At the HSE06 level, LiZn4N3 in P3m1 shows a calculated energy band gap of 0.65 eV. At the r2SCAN level, Mg2Ru2BeB in F222 shows a calculated energy band gap of 0.00 eV. At the PBE0 level, NaTiO(PO4) in Cc shows a calculated energy band gap of 5.81 eV. According to HSE06, ZnP2 in I4122 has a calculated energy band gap of 1.67 eV. Experiment gives ZnP2 (β, monoclinic) a band gap of 1.6 eV (single crystal, exciton series limit, exciton absorption series). According to r2SCAN, Zr8Rh9Sb9 in I-4m2 has a calculated energy band gap of 0.00 eV. At the HSE06 level, Tl2TiO3 in P-1 shows a calculated energy band gap of 2.34 eV. At the r2SCAN+rVV10 level, NaHCl2 in R-3m shows a calculated energy band gap of 6.22 eV. At the HSE06 level, CaCdS2 in R-3m shows a calculated energy band gap of 3.37 eV.